Calculated properties

When a (100)-oriented surface of Ca2AgCu2 (#15) (14.2 Å slab) is calculated with PBEsol, the surface energy is 0.85 J/m2.
We ran HSE06+D3 on a two-dimensional (2D) nanosheet of gamma′-GaSe (3 layers thick) and found that its electron affinity is 3.69 eV. Experiment gives GaSe (phase not stated) an electron affinity of 3.35 eV.
When a (100)-oriented surface of YNi4Sb2 (#136) (3.7 Å slab) is calculated with r2SCAN, the surface energy is 1.40 J/m2.
We ran PBEsol on a (0001)-oriented surface of Fe6Co (#166) (17.0 Å slab) and found that its net moment is 2.29 μB/atom.